Sr2Au6Si [Fm-3m] by r2SCAN meta-GGA → energy of formation -0.55 eV/atom
PaScCl6 [C2/m, #12] by r²SCAN+rVV10 → energy of formation -2.29 eV/atom